Relaxed structures from a DFT study of Ga on Si's site at the Si core of the basal 90° Shockley partial in SiC (P63mc)

They can include metastable forms and reference structures, such as a clean host or a free molecule. Learned potentials proposed many of the starting structures, and made any amorphous part.

The defect in the dipole's cell (C448GaSi447, charge +1), relaxed in r2SCAN:
896
Lattice="19.5304 -20.1947 -1.4829 17.7455 20.1947 1.5496 0 0 12.3107" pbc="T T T"
C 7.009 -2.977 -0.084
Si 5.331 -2.253 -0.102
C 19.096 -17.97 -0.028
Si 20.897 -17.346 -0.031
C 20.979 -15.452 -0.008
C 15.686 -15.423 -0.005
Si 17.461 -14.8 -0.002
Si 22.773 -14.829 -0.003
C 17.497 -12.907 0.016
C 22.812 -12.923 0.022
Si 15.736 -12.271 0.019
Si 21.04 -12.288 0.021
Si 26.387 -12.32 0.044
C 10.428 -10.409 0.025
C 15.735 -10.393 0.035
C 21.051 -10.391 0.039
C 26.397 -10.401 0.05
Si 13.963 -9.774 0.035
Si 19.271 -9.76 0.04
Si 24.618 -9.754 0.047
C 8.647 -7.947 0.005
Si 10.42 -7.352 0.038
C 31.81 -5.324 0.026
Si 6.933 -4.849 -0.033
Si 28.189 -4.604 0.042
C 33.723 -2.811 -0.002
C 28.191 -2.641 0.021
Si 31.952 -2.161 -0.011
C 13.941 -7.897 0.051
C 19.251 -7.863 0.058
C 24.615 -7.835 0.06
C 29.972 -7.833 0.05
Si 15.696 -7.256 0.059
Si 21.022 -7.233 0.062
Si 26.399 -7.19 0.061
C 10.412 -5.504 0.061
C 15.645 -5.373 0.082
C 20.971 -5.339 0.08
C 26.387 -5.266 0.073
Si 12.139 -4.816 0.083
Si 17.393 -4.727 0.085
Si 22.74 -4.698 0.085
C 12.084 -2.932 0.13
C 17.28 -2.834 0.107
C 22.631 -2.799 0.108
Si 15.482 -2.218 0.119
Si 20.799 -2.191 0.106
Si 26.295 -2.116 0.11
C 15.259 -0.333 0.146
C 20.593 -0.305 0.123
Si 18.776 0.324 0.119
Si 10.32 -2.405 0.155
C 26.089 -0.206 0.228
Si 13.429 0.279 0.194
Si 24.077 0.406 0.152
C 9.897 -0.573 0.451
C 8.308 -0.557 1.101
C 4.434 -2.874 1.449
Si 7.889 -2.39 1.441
C 2.926 -0.318 1.415
Si 4.756 0.292 1.367
C 4.934 2.183 1.431
Si 6.776 2.766 1.438
Si 18.244 -17.332 1.516
C 23.653 -15.473 1.532
C 18.326 -15.441 1.533
Si 14.834 -14.77 1.538
Si 20.109 -14.812 1.535
Si 7.765 -7.346 1.538
C 7.778 -5.491 1.521
C 31.013 -2.787 1.545
Si 2.709 -2.213 1.453
Si 34.664 -2.188 1.533
Si 29.234 -2.085 1.541
C 29.699 -0.264 1.487
C 34.866 -0.292 1.498
Si 36.676 0.333 1.506
Si 31.443 0.374 1.497
C 31.582 2.272 1.522
Si 33.358 2.884 1.528
C 6.818 4.674 1.494
C 12.206 9.774 1.549
Si 10.429 10.43 1.542
Si 15.775 10.406 1.55
C 15.798 12.308 1.53
C 21.098 12.285 1.534
Si 17.583 12.931 1.528
Si 22.87 12.891 1.535
Si 12.241 12.966 1.527
C 17.641 14.825 1.507
C 22.907 14.766 1.511
Si 14.095 15.482 1.506
Si 19.432 15.452 1.502
C 19.549 17.35 1.472
Si 17.805 17.995 1.474
C 14.856 -12.889 1.555
C 20.149 -12.913 1.556
C 25.486 -12.948 1.576
Si 13.092 -12.263 1.557
Si 18.382 -12.282 1.558
Si 23.71 -12.299 1.567
C 13.087 -10.399 1.571
C 18.387 -10.393 1.576
C 23.723 -10.392 1.582
Si 11.313 -9.799 1.568
Si 16.613 -9.762 1.577
Si 21.941 -9.757 1.582
Si 27.29 -9.755 1.592
C 11.302 -7.94 1.577
C 16.588 -7.873 1.595
C 21.929 -7.851 1.598
C 27.296 -7.826 1.598
Si 13.054 -7.294 1.592
Si 18.352 -7.242 1.6
Si 23.708 -7.214 1.601
Si 29.081 -7.185 1.591
C 13.019 -5.421 1.618
C 18.297 -5.354 1.62
C 23.671 -5.309 1.617
C 29.097 -5.252 1.582
Si 9.541 -4.914 1.601
Si 14.752 -4.75 1.626
Si 20.055 -4.715 1.623
Si 25.453 -4.652 1.618
Si 30.932 -4.68 1.569
C 19.94 -2.821 1.642
C 25.376 -2.738 1.639
Si 18.128 -2.202 1.646
Si 23.511 -2.167 1.644
C 10.51 2.085 1.647
C 15.942 2.202 1.644
C 21.262 2.23 1.631
C 26.438 2.4 1.644
Si 12.304 2.768 1.644
Si 17.703 2.838 1.632
Si 22.993 2.885 1.638
Si 28.167 3.061 1.563
C 12.237 4.67 1.601
C 17.617 4.726 1.605
C 22.927 4.763 1.602
C 28.174 4.898 1.564
Si 8.625 5.284 1.56
Si 14.02 5.33 1.599
Si 19.379 5.367 1.6
Si 24.667 5.436 1.593
Si 29.948 5.467 1.555
C 8.634 7.216 1.554
C 13.992 7.237 1.576
C 19.34 7.258 1.579
C 24.646 7.303 1.574
C 29.954 7.331 1.566
Si 12.203 7.86 1.568
Si 17.558 7.88 1.575
Si 22.869 7.899 1.576
Si 28.179 7.931 1.568
C 17.55 9.771 1.555
C 22.856 9.769 1.561
Si 21.088 10.399 1.554
Si 26.396 10.387 1.566
C 9.556 -3.085 1.666
C 14.653 -2.858 1.656
Si 12.868 -2.259 1.678
C 17.928 -0.316 1.658
C 23.287 -0.279 1.676
Si 16.11 0.309 1.675
Si 21.443 0.343 1.653
C 12.579 -0.377 1.76
Si 10.705 0.186 1.89
Si 26.69 0.572 1.901
Si 7.49 0.207 2.748
C 5.616 -0.359 2.878
Si 28.867 0.557 2.886
Si 20.899 -17.346 3.048
Si 6.933 -4.849 3.045
C 7.009 -2.977 2.993
Si 5.33 -2.253 2.975
C 32.267 -0.272 3.027
Si 2.068 0.321 2.963
Si 34.05 0.348 3.049
C 7.683 2.104 2.968
C 2.236 2.212 2.986
Si 4.052 2.825 2.978
Si 5.928 5.329 3.034
C 14.973 14.839 3.047
C 20.287 14.808 3.046
Si 22.068 15.424 3.042
Si 16.776 15.464 3.043
C 16.889 17.363 3.018
C 19.1 -17.97 3.052
C 20.98 -15.452 3.07
C 15.688 -15.423 3.072
Si 17.462 -14.8 3.075
Si 22.774 -14.829 3.075
C 17.498 -12.907 3.094
C 22.812 -12.923 3.1
Si 15.736 -12.272 3.096
Si 21.04 -12.287 3.099
Si 26.387 -12.32 3.122
C 10.428 -10.407 3.104
C 15.735 -10.393 3.113
C 21.051 -10.391 3.117
C 26.397 -10.401 3.127
Si 13.963 -9.773 3.113
Si 19.271 -9.76 3.118
Si 24.618 -9.753 3.124
C 8.647 -7.947 3.083
C 13.941 -7.896 3.129
C 19.251 -7.862 3.136
C 24.615 -7.834 3.137
C 29.974 -7.834 3.13
Si 10.42 -7.352 3.115
Si 15.696 -7.256 3.137
Si 21.023 -7.232 3.14
Si 26.399 -7.186 3.139
C 10.412 -5.504 3.139
C 26.385 -5.261 3.15
C 31.815 -5.327 3.112
Si 28.182 -4.59 3.118
C 33.74 -2.819 3.081
C 28.175 -2.617 3.092
Si 31.977 -2.161 3.072
C 34.205 2.239 3.062
C 29.015 2.409 3.068
Si 9.544 2.691 3.138
Si 30.773 2.954 3.068
C 9.527 4.624 3.117
C 14.937 4.709 3.144
C 20.279 4.738 3.142
C 25.545 4.841 3.135
C 30.813 4.824 3.084
Si 11.32 5.294 3.131
Si 16.71 5.353 3.139
Si 22.03 5.386 3.138
Si 27.297 5.488 3.105
C 11.31 7.217 3.108
C 16.672 7.251 3.117
C 21.997 7.27 3.117
C 27.292 7.342 3.108
Si 9.529 7.86 3.093
Si 14.884 7.871 3.112
Si 20.219 7.886 3.115
Si 25.518 7.923 3.113
C 9.536 9.783 3.082
C 14.882 9.77 3.092
C 20.207 9.769 3.096
C 25.509 9.78 3.105
Si 13.104 10.412 3.086
Si 18.437 10.404 3.091
Si 23.736 10.392 3.097
C 13.125 12.325 3.069
C 18.456 12.3 3.07
C 23.737 12.263 3.079
Si 14.919 12.941 3.066
Si 20.232 12.92 3.068
C 15.646 -5.373 3.16
C 20.972 -5.338 3.157
Si 12.139 -4.816 3.161
Si 17.393 -4.727 3.163
Si 22.741 -4.695 3.16
C 12.084 -2.931 3.207
C 17.281 -2.834 3.183
C 22.634 -2.796 3.178
Si 10.32 -2.405 3.233
Si 15.483 -2.218 3.196
Si 20.802 -2.189 3.179
Si 26.241 -2.085 3.195
C 15.259 -0.333 3.223
C 20.601 -0.303 3.189
Si 18.78 0.324 3.19
C 13.248 2.17 3.195
C 18.612 2.215 3.172
C 23.872 2.262 3.179
Si 15.021 2.818 3.178
Si 20.36 2.853 3.168
Si 25.568 2.983 3.175
C 25.858 -0.224 3.346
Si 13.429 0.279 3.271
Si 24.068 0.374 3.253
C 9.897 -0.572 3.529
C 8.308 -0.557 4.178
C 29.63 -0.194 4.439
Si 4.755 0.292 4.446
C 4.433 -2.874 4.527
Si 7.889 -2.389 4.519
Si 2.709 -2.213 4.532
C 2.924 -0.318 4.495
Si 31.422 0.384 4.537
C 4.934 2.183 4.509
Si 6.775 2.766 4.516
C 19.55 17.35 4.549
C 17.999 19.891 4.528
Si 18.243 -17.332 4.593
C 23.653 -15.473 4.61
C 18.325 -15.441 4.611
Si 14.832 -14.773 4.613
Si 20.108 -14.812 4.613
C 14.855 -12.891 4.632
C 20.149 -12.913 4.634
Si 13.091 -12.265 4.633
Si 18.382 -12.282 4.636
Si 23.71 -12.299 4.644
C 13.087 -10.401 4.648
Si 11.313 -9.799 4.645
Si 7.765 -7.346 4.615
C 7.778 -5.491 4.598
Si 30.925 -4.668 4.645
C 30.999 -2.764 4.618
Si 34.672 -2.189 4.614
Si 29.212 -2.056 4.594
C 34.886 -0.294 4.589
Si 36.685 0.333 4.591
C 31.588 2.275 4.595
Si 33.362 2.884 4.603
Si 28.167 3.033 4.618
C 6.818 4.674 4.571
C 28.176 4.878 4.628
Si 8.625 5.284 4.637
Si 29.948 5.46 4.626
C 8.634 7.216 4.631
C 29.952 7.327 4.642
Si 12.204 7.86 4.645
Si 28.179 7.933 4.646
C 12.207 9.774 4.627
C 17.55 9.771 4.633
C 22.855 9.77 4.639
Si 10.429 10.43 4.621
Si 15.775 10.406 4.628
Si 21.087 10.4 4.632
Si 26.396 10.387 4.643
C 15.798 12.308 4.608
C 21.098 12.286 4.612
Si 17.583 12.931 4.606
Si 22.869 12.891 4.613
Si 12.243 12.965 4.609
C 17.642 14.824 4.585
C 22.906 14.766 4.589
Si 14.101 15.478 4.586
Si 19.433 15.452 4.58
Si 17.807 17.995 4.553
C 25.486 -12.948 4.654
C 18.387 -10.393 4.653
C 23.723 -10.392 4.659
Si 16.613 -9.762 4.655
Si 21.941 -9.757 4.659
Si 27.29 -9.754 4.669
C 11.302 -7.94 4.655
C 16.588 -7.873 4.673
C 21.927 -7.852 4.676
C 27.295 -7.824 4.674
Si 13.054 -7.293 4.67
Si 18.352 -7.242 4.678
Si 23.706 -7.214 4.679
Si 29.08 -7.181 4.667
C 13.02 -5.421 4.696
C 18.297 -5.354 4.697
C 23.666 -5.312 4.695
C 29.094 -5.245 4.656
Si 9.541 -4.914 4.679
Si 14.753 -4.75 4.703
Si 20.055 -4.714 4.699
Si 25.446 -4.653 4.697
C 9.556 -3.085 4.743
C 14.654 -2.857 4.734
C 19.941 -2.819 4.716
C 25.354 -2.75 4.725
Si 18.129 -2.201 4.722
Si 23.491 -2.16 4.726
C 17.93 -0.315 4.732
Si 21.423 0.34 4.739
C 10.511 2.085 4.724
C 15.942 2.202 4.721
C 21.25 2.23 4.711
C 26.431 2.393 4.708
Si 12.305 2.768 4.722
Si 17.703 2.838 4.709
Si 22.983 2.882 4.709
C 12.238 4.67 4.679
C 17.617 4.726 4.682
C 22.921 4.764 4.68
Si 14.021 5.33 4.677
Si 19.379 5.367 4.677
Si 24.659 5.443 4.669
C 13.992 7.237 4.654
C 19.34 7.258 4.656
C 24.641 7.308 4.654
Si 17.558 7.88 4.653
Si 22.867 7.901 4.654
Si 12.868 -2.259 4.756
C 12.58 -0.377 4.837
C 23.223 -0.28 4.765
Si 16.111 0.31 4.75
Si 26.628 0.548 4.938
Si 10.705 0.186 4.968
Si 7.49 0.207 5.826
Si 28.831 0.552 5.914
C 5.616 -0.359 5.955
Si 2.068 0.321 6.045
C 7.683 2.104 6.045
C 19.094 -17.971 6.132
Si 20.896 -17.347 6.127
C 20.979 -15.453 6.149
C 15.684 -15.424 6.149
Si 6.933 -4.849 6.123
C 7.009 -2.977 6.071
Si 5.33 -2.253 6.053
Si 31.967 -2.156 6.145
C 32.238 -0.267 6.087
Si 34.035 0.349 6.119
C 2.235 2.212 6.066
C 34.202 2.239 6.14
C 29.005 2.4 6.135
Si 4.052 2.825 6.057
Si 30.766 2.948 6.136
Si 5.928 5.329 6.112
C 13.127 12.323 6.149
C 18.456 12.3 6.148
Si 14.92 12.94 6.145
Si 20.232 12.92 6.146
C 14.975 14.837 6.128
C 20.286 14.809 6.124
Si 22.068 15.424 6.12
Si 16.778 15.463 6.122
C 16.894 17.361 6.099
Si 17.46 -14.801 6.152
Si 22.773 -14.829 6.153
C 17.496 -12.908 6.171
C 22.811 -12.924 6.178
Si 15.735 -12.273 6.173
Si 21.039 -12.288 6.177
Si 26.387 -12.32 6.2
C 10.428 -10.409 6.181
C 15.735 -10.394 6.19
C 21.05 -10.392 6.194
C 26.397 -10.401 6.205
Si 13.963 -9.774 6.19
Si 19.271 -9.76 6.196
Si 24.617 -9.753 6.202
C 8.647 -7.947 6.16
C 13.941 -7.897 6.207
C 19.25 -7.863 6.213
C 24.614 -7.834 6.215
C 29.973 -7.833 6.206
Si 10.42 -7.352 6.193
Si 15.696 -7.256 6.215
Si 21.021 -7.233 6.217
Si 26.398 -7.187 6.216
C 10.412 -5.504 6.216
C 15.646 -5.372 6.238
C 20.968 -5.339 6.235
C 26.382 -5.263 6.226
C 31.811 -5.322 6.186
Si 12.139 -4.816 6.238
Si 17.394 -4.726 6.24
Si 22.736 -4.698 6.238
Si 28.178 -4.587 6.19
C 33.732 -2.815 6.156
C 28.165 -2.608 6.159
Si 9.544 2.691 6.215
Si 20.355 2.854 6.245
Si 25.561 2.984 6.233
C 9.527 4.624 6.194
C 14.937 4.709 6.222
C 20.276 4.739 6.221
C 25.542 4.841 6.207
C 30.81 4.82 6.159
Si 11.32 5.294 6.208
Si 16.71 5.353 6.217
Si 22.028 5.387 6.215
Si 27.298 5.478 6.172
C 11.31 7.217 6.186
C 16.672 7.251 6.195
C 21.996 7.271 6.196
C 27.293 7.335 6.181
Si 9.529 7.86 6.171
Si 14.885 7.87 6.19
Si 20.218 7.886 6.193
Si 25.518 7.921 6.189
C 9.536 9.783 6.159
C 14.882 9.77 6.17
C 20.206 9.769 6.174
C 25.51 9.779 6.183
Si 13.105 10.411 6.164
Si 18.437 10.404 6.169
Si 23.736 10.391 6.175
C 23.738 12.263 6.156
C 12.084 -2.931 6.285
C 17.282 -2.833 6.261
C 22.622 -2.801 6.26
Si 10.32 -2.405 6.311
Si 15.484 -2.218 6.274
Si 20.794 -2.188 6.259
Si 26.225 -2.086 6.266
C 15.262 -0.333 6.3
C 20.578 -0.304 6.273
Si 13.43 0.279 6.349
Si 18.771 0.324 6.271
Si 24.036 0.371 6.316
C 13.248 2.17 6.273
C 18.607 2.215 6.252
C 23.863 2.262 6.252
Si 15.021 2.817 6.256
C 25.822 -0.228 6.412
C 9.897 -0.573 6.606
C 8.309 -0.557 7.256
C 29.615 -0.205 7.471
Si 4.756 0.292 7.524
C 4.434 -2.874 7.605
Si 7.889 -2.389 7.597
Si 2.71 -2.213 7.61
C 2.927 -0.318 7.573
Si 31.397 0.385 7.598
C 4.935 2.183 7.587
Si 6.776 2.766 7.594
C 6.818 4.674 7.649
C 19.55 17.35 7.629
Si 17.807 17.995 7.633
C 17.999 19.891 7.614
Si 18.235 -17.333 7.672
C 23.653 -15.473 7.688
C 18.321 -15.442 7.689
Si 14.829 -14.774 7.69
Si 20.106 -14.813 7.691
C 14.854 -12.892 7.709
C 20.147 -12.914 7.712
C 25.485 -12.949 7.731
Si 13.09 -12.266 7.71
Si 18.381 -12.283 7.714
Si 23.71 -12.299 7.722
C 13.087 -10.402 7.725
C 18.387 -10.394 7.731
C 23.723 -10.393 7.737
Si 11.313 -9.8 7.722
Si 16.613 -9.762 7.732
Si 21.94 -9.758 7.737
Si 27.29 -9.755 7.747
C 11.302 -7.94 7.732
Si 7.765 -7.346 7.693
Si 13.054 -7.294 7.748
Si 29.079 -7.183 7.742
C 7.778 -5.491 7.676
C 29.09 -5.248 7.729
Si 30.921 -4.669 7.721
C 30.989 -2.766 7.693
Si 34.66 -2.188 7.692
Si 29.202 -2.065 7.659
C 34.856 -0.291 7.671
Si 36.672 0.333 7.671
C 31.579 2.273 7.668
Si 33.355 2.883 7.678
Si 28.161 3.035 7.681
C 28.175 4.878 7.701
Si 8.625 5.284 7.715
Si 24.66 5.44 7.744
Si 29.947 5.459 7.7
C 8.634 7.216 7.709
C 13.992 7.237 7.731
C 19.34 7.258 7.735
C 24.642 7.306 7.732
C 29.952 7.325 7.719
Si 12.204 7.86 7.723
Si 17.558 7.88 7.731
Si 22.867 7.9 7.731
Si 28.179 7.93 7.721
C 12.206 9.774 7.705
C 17.55 9.771 7.711
C 22.855 9.77 7.716
Si 10.429 10.43 7.697
Si 15.776 10.406 7.706
Si 21.087 10.4 7.71
Si 26.396 10.387 7.721
C 15.799 12.308 7.687
C 21.098 12.285 7.689
Si 17.583 12.931 7.684
Si 22.87 12.891 7.69
Si 12.242 12.968 7.684
C 17.642 14.824 7.665
C 22.906 14.766 7.667
Si 14.098 15.481 7.662
Si 19.433 15.452 7.658
C 16.588 -7.873 7.751
C 21.926 -7.853 7.753
C 27.294 -7.826 7.752
Si 18.352 -7.242 7.755
Si 23.704 -7.217 7.756
C 13.02 -5.421 7.773
C 18.297 -5.354 7.775
C 23.663 -5.315 7.773
Si 9.541 -4.914 7.757
Si 14.753 -4.75 7.781
Si 20.055 -4.715 7.779
Si 25.442 -4.66 7.772
C 9.557 -3.085 7.821
C 14.654 -2.857 7.811
C 19.94 -2.819 7.799
C 25.345 -2.757 7.798
Si 12.869 -2.259 7.833
Si 18.128 -2.201 7.802
Si 23.483 -2.165 7.802
C 17.928 -0.315 7.815
C 23.206 -0.283 7.839
Si 16.11 0.31 7.831
Si 21.408 0.34 7.815
C 10.511 2.085 7.802
C 15.941 2.202 7.8
C 21.249 2.23 7.789
C 26.422 2.402 7.768
Si 12.305 2.768 7.8
Si 17.702 2.838 7.788
Si 22.98 2.885 7.78
C 12.238 4.67 7.757
C 17.617 4.726 7.761
C 22.921 4.765 7.758
Si 14.021 5.33 7.755
Si 19.379 5.367 7.756
C 12.58 -0.376 7.915
Si 10.706 0.186 8.045
Si 26.606 0.555 7.955
Si 7.491 0.207 8.903
Si 28.786 0.554 8.921
C 5.617 -0.36 9.033
C 7.01 -2.977 9.149
Si 5.331 -2.253 9.131
Si 2.067 0.321 9.12
C 7.684 2.104 9.123
C 2.235 2.212 9.142
Si 4.052 2.824 9.134
C 19.093 -17.971 9.206
Si 20.895 -17.347 9.203
C 20.978 -15.453 9.226
C 15.679 -15.424 9.228
Si 17.458 -14.801 9.23
Si 22.773 -14.829 9.231
C 17.495 -12.908 9.249
C 8.647 -7.947 9.238
Si 6.933 -4.85 9.2
C 33.718 -2.808 9.235
C 28.148 -2.636 9.224
Si 31.945 -2.159 9.225
C 32.173 -0.263 9.178
Si 34.008 0.352 9.206
C 34.187 2.239 9.22
C 28.997 2.391 9.199
Si 30.757 2.949 9.205
C 30.805 4.818 9.235
Si 5.927 5.329 9.189
Si 27.301 5.479 9.247
Si 9.529 7.86 9.248
C 9.536 9.783 9.237
C 14.882 9.77 9.248
Si 13.104 10.412 9.242
Si 18.437 10.404 9.247
C 13.125 12.326 9.226
C 18.456 12.3 9.226
C 23.738 12.262 9.234
Si 14.919 12.942 9.223
Si 20.233 12.92 9.224
C 14.972 14.84 9.206
C 20.287 14.808 9.202
Si 22.068 15.424 9.197
Si 16.775 15.465 9.2
C 16.886 17.364 9.177
C 22.811 -12.924 9.255
Si 15.735 -12.272 9.251
Si 21.039 -12.288 9.255
Si 26.387 -12.32 9.277
C 10.428 -10.41 9.258
C 15.735 -10.394 9.267
C 21.05 -10.392 9.272
C 26.397 -10.402 9.282
Si 13.962 -9.774 9.268
Si 19.271 -9.76 9.274
Si 24.617 -9.755 9.28
C 13.941 -7.897 9.284
C 19.25 -7.863 9.291
C 24.613 -7.837 9.292
C 29.972 -7.833 9.282
Si 10.42 -7.352 9.271
Si 15.696 -7.256 9.292
Si 21.022 -7.233 9.295
Si 26.395 -7.191 9.294
C 10.412 -5.504 9.294
C 15.646 -5.373 9.315
C 20.97 -5.339 9.314
C 26.377 -5.269 9.304
C 31.807 -5.319 9.264
Si 12.139 -4.816 9.316
Si 17.393 -4.727 9.318
Si 22.739 -4.698 9.318
Si 28.172 -4.602 9.262
C 17.281 -2.834 9.34
C 22.629 -2.798 9.345
Si 20.796 -2.189 9.341
Si 26.225 -2.115 9.331
C 18.61 2.215 9.331
C 23.867 2.266 9.327
Si 9.544 2.691 9.293
Si 15.021 2.818 9.334
Si 20.357 2.854 9.324
Si 25.565 2.986 9.291
C 9.527 4.624 9.272
C 14.937 4.709 9.3
C 20.278 4.738 9.3
C 25.546 4.837 9.287
Si 11.32 5.293 9.286
Si 16.71 5.353 9.295
Si 22.029 5.388 9.293
C 11.31 7.217 9.264
C 16.672 7.251 9.273
C 21.996 7.27 9.274
C 27.293 7.334 9.258
Si 14.884 7.871 9.267
Si 20.219 7.886 9.271
Si 25.519 7.921 9.267
C 20.207 9.769 9.252
C 25.51 9.778 9.261
Si 23.736 10.391 9.253
C 12.084 -2.931 9.362
Si 10.32 -2.405 9.388
Si 15.483 -2.218 9.352
C 15.26 -0.333 9.379
C 20.587 -0.303 9.36
C 25.81 -0.24 9.44
Si 13.429 0.279 9.427
Si 18.773 0.324 9.354
Si 24.009 0.379 9.374
C 13.248 2.17 9.351
C 9.897 -0.573 9.684
C 8.309 -0.557 10.333
C 29.387 -0.232 10.519
C 2.926 -0.318 10.649
Si 4.756 0.292 10.6
Si 18.237 -17.333 10.747
C 4.434 -2.874 10.682
Si 7.889 -2.39 10.674
Si 2.71 -2.213 10.686
Si 29.159 -2.093 10.737
C 34.861 -0.292 10.737
Si 36.673 0.333 10.743
Si 31.35 0.411 10.696
C 4.935 2.183 10.664
Si 6.776 2.766 10.671
C 6.818 4.674 10.727
C 17.641 14.825 10.741
C 22.907 14.766 10.745
Si 14.093 15.484 10.74
Si 19.432 15.453 10.736
C 19.549 17.35 10.706
Si 17.805 17.995 10.709
C 17.997 19.891 10.687
C 23.653 -15.473 10.765
C 18.322 -15.442 10.765
Si 14.833 -14.768 10.771
Si 20.106 -14.813 10.768
C 14.856 -12.889 10.788
C 20.148 -12.914 10.789
C 25.486 -12.949 10.809
Si 13.091 -12.265 10.789
Si 18.381 -12.282 10.791
Si 23.71 -12.299 10.8
C 13.087 -10.401 10.802
C 18.387 -10.393 10.809
C 23.723 -10.393 10.815
Si 11.313 -9.8 10.8
Si 16.613 -9.762 10.81
Si 21.941 -9.757 10.815
Si 27.29 -9.756 10.825
C 11.302 -7.94 10.81
C 16.588 -7.873 10.828
C 21.928 -7.852 10.831
C 27.294 -7.827 10.83
Si 7.766 -7.346 10.771
Si 13.054 -7.294 10.825
Si 18.352 -7.242 10.833
Si 23.706 -7.216 10.834
Si 29.079 -7.185 10.82
C 7.778 -5.491 10.754
C 29.088 -5.25 10.807
Si 9.541 -4.914 10.834
Si 30.916 -4.667 10.799
C 30.971 -2.754 10.771
Si 34.659 -2.187 10.766
C 31.552 2.284 10.755
C 26.443 2.37 10.841
Si 33.346 2.884 10.76
Si 28.184 3.026 10.765
C 12.237 4.67 10.834
C 17.617 4.726 10.839
C 22.925 4.765 10.836
C 28.171 4.871 10.774
Si 8.625 5.283 10.793
Si 14.021 5.33 10.833
Si 19.379 5.367 10.834
Si 24.665 5.438 10.825
Si 29.946 5.457 10.78
C 8.634 7.215 10.786
C 13.992 7.237 10.809
C 19.34 7.258 10.812
C 24.644 7.304 10.81
C 29.951 7.323 10.797
Si 12.203 7.86 10.801
Si 17.558 7.88 10.808
Si 22.869 7.899 10.809
Si 28.179 7.93 10.798
C 12.206 9.774 10.782
C 17.55 9.771 10.789
C 22.856 9.769 10.794
Si 10.429 10.43 10.775
Si 15.775 10.406 10.783
Si 21.088 10.399 10.788
Si 26.396 10.387 10.798
C 15.799 12.309 10.764
C 21.099 12.285 10.767
Si 17.583 12.932 10.761
Si 22.87 12.89 10.768
Si 12.24 12.969 10.762
C 13.019 -5.421 10.851
C 18.297 -5.354 10.853
C 23.668 -5.312 10.852
Si 14.752 -4.75 10.859
Si 20.055 -4.715 10.857
Si 25.45 -4.659 10.855
C 9.557 -3.085 10.898
C 14.653 -2.858 10.889
C 19.939 -2.821 10.877
C 25.37 -2.746 10.888
Si 12.868 -2.259 10.911
Si 18.128 -2.202 10.88
Si 23.499 -2.166 10.887
C 17.928 -0.316 10.894
C 23.25 -0.277 10.931
Si 16.109 0.309 10.909
Si 21.425 0.342 10.902
Si 26.45 0.564 10.931
C 10.51 2.085 10.88
C 15.942 2.202 10.878
C 21.259 2.231 10.868
Si 12.304 2.768 10.877
Si 17.703 2.838 10.866
Si 22.988 2.889 10.861
C 12.579 -0.376 10.993
Si 10.705 0.186 11.123
Si 7.49 0.207 11.981
C 5.617 -0.36 12.111
C 32.192 -0.264 12.231
Si 2.068 0.32 12.196
Ga 28.977 0.565 12.235
C 7.683 2.104 12.2
C 2.235 2.212 12.219
Si 4.052 2.825 12.211
Si 34.017 0.351 12.267
C 34.191 2.239 12.293
C 28.976 2.486 12.319
Si 30.757 2.966 12.311
C 9.527 4.624 12.35
C 30.81 4.831 12.32
Si 5.928 5.329 12.267
Si 27.307 5.478 12.331
C 11.31 7.217 12.341
C 27.295 7.334 12.336
Si 9.529 7.86 12.326
Si 14.884 7.871 12.345
Si 20.219 7.886 12.348
Si 25.521 7.92 12.345
C 9.536 9.783 12.314
C 14.882 9.77 12.325
C 20.207 9.768 12.33
C 25.511 9.778 12.338
Si 13.104 10.412 12.319
Si 18.437 10.404 12.324
Si 23.737 10.391 12.33
C 13.126 12.324 12.302
C 18.456 12.3 12.303
C 23.738 12.262 12.312
Si 14.918 12.942 12.299
Si 20.233 12.92 12.302
C 14.972 14.841 12.281
C 20.287 14.808 12.279
Si 22.068 15.424 12.275
Si 16.775 15.465 12.276
C 16.886 17.364 12.252
C 13.247 2.17 12.429
C 18.613 2.215 12.408
C 23.886 2.273 12.405
Si 9.544 2.691 12.371
Si 15.021 2.818 12.412
Si 20.36 2.855 12.402
Si 25.588 2.977 12.414
C 14.937 4.709 12.377
C 20.279 4.738 12.377
C 25.556 4.829 12.361
Si 11.32 5.294 12.364
Si 16.71 5.353 12.373
Si 22.031 5.387 12.372
C 16.672 7.251 12.35
C 21.997 7.269 12.351
C 17.998 19.891 13.761
